We ran HSE06 at r²SCAN's lattice on O on C's site next to S on C's site in 4H-SiC (space group P63mc) (4H polytype, charge 0, C1 symmetry) (remark: the structure may be metastable in r2SCAN) and found that its average distance between the defect O atom and 2 neighboring Si atoms is 1.647 Å.